We ran ωB97X-D3(BJ) on the reactant complex of the gas-phase oxygen transfer Ir(C2H4)Cp + N2O → IrO(C2H4)Cp + N2 (spin-zero state) and found that its length of the N–O bond that is cleaved in the reaction is 1.19 Å, its Mayer bond order (MBO) of the N–O bond cleaved during the reaction is 1.81, its Ir–O distance (bond formed in the reaction) is 4.30 Å and its Ir-O MBO (bond formed on reaction) is 0.04.
When the reactant complex of the gas-phase oxygen transfer RhCl(CO) + N2O → RhOCl(CO) + N2 (triplet spin state) is calculated with ωB97X-D3(BJ), the length of the N–O bond that is cleaved in the reaction is 1.17 Å, the Mayer bond order (MBO) of the N–O bond cleaved during the reaction is 1.81, the Rh–O distance (bond formed in the reaction) is 4.34 Å and the Rh-O MBO (bond formed on reaction) is 0.00.
We ran ωB97X-D3(BJ) on gaseous H2NO⁺ (singlet, cation of: aminoxyl radical) and found that its R_N–O is 1.165 Å, its centre-to-ligand N–H distance is 1.045 Å, its H–N–H angle is 120 degrees and its H–N–O valence angle is 120 degrees.
We ran r2SCAN on the interstitial-interstitial N–O complex in molybdenum (Mo) in Im-3m, no. 229 (supercell size: 108 sites) and found that its pair separation r(N–O) for the most stable structure identified is 2.52 Å.
We ran ωB97X-D3(BJ) on gaseous NO2⁻ (singlet, anion of: nitrogen dioxide) and found that its centre-to-ligand N–O distance is 1.248 Å and its O–N–O angle is 117 degrees.